Calculated properties

According to DFT-r2SCAN, the recoil ejection of C from the surface of bare WC(0001), ending in W (C knocked outward at 0° to the surface normal, starting 1.35 Å below the highest atom, 6 C-W bonds to the substrate, 0.88 nm² supercell at 0 K) has a mean length of its C-W bonds to the surface (before the kick) of 2.18 Å, a Bader partial charge on the recoil carbon atom before it is kicked of -1.23 e and an average Bader charge on the bonded W neighbours prior to recoil of 0.93 e.